Calculated properties

crystal	case	theory	remark	result
H_O (one H on an O site) in amorphous In-W-Zn oxide with In:W:Zn = 3:1:2	site-averaged value	DD-PBE0	a learned potential made the glass; not checked against measurements	lowest single-hop barrier from metal-bound H to hydroxyl, charge state +1 1.09 eV; lowest elementary-step migration energy of metal-bound H to another metal, charge +1 1.28 eV
interstitial H in amorphous SnO2	mean over sites	HISS	a learned potential made the glass; not checked against measurements	lowest barrier for a single proton hop to another O in the +1 charge state 0.66 eV
oxygen interstitial defect in amorphous In-Ga-Zn oxide of metal composition In:Ga:Zn = 1:2:1	site-averaged value	DD-PBE0	a learned potential made the glass; not checked against measurements; it may sooner change its charge at most sites; a lower hop is often missed	lowest single-hop barrier (charge 0, the O-O bond passes to another pair of O) 1.65 eV
chlorine interstitial defect in amorphous In-Ga-Zn oxide of metal composition In:Ga:Zn = 4:1:1	site-averaged value	HSE06 hybrid DFT	a learned potential made the glass; not checked against measurements; a lower hop is often missed; one hop doesn't show how mobile it is	lowest Cl hopping barrier, q = -1 1.64 eV
oxygen interstitial defect in amorphous In-Ga-Zn oxide of metal composition In:Ga:Zn = 3:2:1	site-averaged value	HSE06 (relaxed in HSE06)	a learned potential made the glass; not checked against measurements; it may sooner change its charge at some sites; a lower hop is often missed	lowest single-hop barrier (charge -2, the spare oxide ion moves on) 0.78 eV
interstitial O in amorphous InGaZnO4 of low density (4.75 g/cm³)	mean over sites	HISS	a learned potential made the glass; not checked against measurements; it may sooner change its charge at most sites; a lower hop is often missed	lowest single-hop barrier (charge 0, the O-O bond passes to another pair of O) 1.93 eV
oxygen interstitial defect in amorphous In-Ga-Zn oxide of metal composition In:Ga:Zn = 1:4:1	site-averaged value	HISS	a learned potential made the glass; not checked against measurements; it may sooner change its charge at some sites; a lower hop is often missed	lowest single-hop barrier (charge -2, the spare oxide ion moves on) 0.99 eV
interstitial H in amorphous In-Al-Zn oxide (In:Al:Zn = 3:1:2)	mean over sites	DD-PBE0	a learned potential made the glass; not checked against measurements	lowest barrier for a single proton hop to another O in the +1 charge state 0.70 eV
Cl on O's site in amorphous In-Ga oxide (In:Ga = 3:1)	mean over sites	DD-PBE0	a learned potential made the glass; not checked against measurements; a lower hop is often missed; one hop doesn't show how mobile it is	lowest Cl hopping barrier, q = +1 1.29 eV
interstitial N₂ in amorphous InGaZnO_x (In:Ga:Zn = 2:2:1)	averaged over sites neighbouring voids	r2SCAN meta-GGA	a learned potential made the glass; not checked against measurements; a lower hop is often missed; one hop doesn't show how mobile it is; the sites that gave a value needn't be typical	lowest single-hop migration barrier of N₂ in charge state 0 1.20 eV
interstitial Cl in amorphous In-Ga-Zn oxide (In:Ga:Zn = 2:1:1)	mean over sites	HSE06 hybrid DFT	a learned potential made the glass; not checked against measurements; a lower hop is often missed; one hop doesn't show how mobile it is; the sites that gave a value needn't be typical	lowest Cl hopping barrier, q = -1 1.64 eV
interstitial H in amorphous In-Nb oxide (In:Nb = 5:1)	mean over sites	r2SCAN meta-GGA	a learned potential made the glass; not checked against measurements; in r2SCAN it would probably ionise first at some sites	lowest elementary-step migration energy of metal-bound H to another metal, charge -1 0.91 eV
F_i defect in amorphous In-Zn oxide, cation ratio In:Zn = 1:1	site-averaged value	r2SCAN meta-GGA	a learned potential made the glass; not checked against measurements; a lower hop is often missed; one hop doesn't show how mobile it is	lowest F hopping barrier, q = -1 0.96 eV
hydrogen interstitial defect in amorphous Al-Sn-Zn oxide of metal composition Al:Sn:Zn = 1:2:4	1-Sn environment, 3-site mean	HSE06 hybrid DFT	a learned potential made the glass; not checked against measurements; a larger cell would probably lower r2SCAN's barrier at some sites	lowest single-hop barrier from metal-bound H to hydroxyl, charge state -1 0.78 eV
hydrogen interstitial defect in amorphous In-Si-Zn oxide of metal composition In:Si:Zn = 3:1:2	site-averaged value	DD-PBE0	a learned potential made the glass; not checked against measurements	lowest barrier for a single proton hop to another O in the +1 charge state 0.72 eV
H_i defect in amorphous In-Mg oxide, cation ratio In:Mg = 5:1	site-averaged value	HSE06 (relaxed in HSE06)	a learned potential made the glass; not checked against measurements	lowest barrier for a single proton hop to another O in the +1 charge state 0.62 eV
substitutional Cl at the O site in a-InGaZnO with In:Ga:Zn = 10:1:1	site-averaged value	HSE06 hybrid DFT	a learned potential made the glass; not checked against measurements; a lower hop is often missed; one hop doesn't show how mobile it is	lowest Cl hopping barrier, q = +1 1.62 eV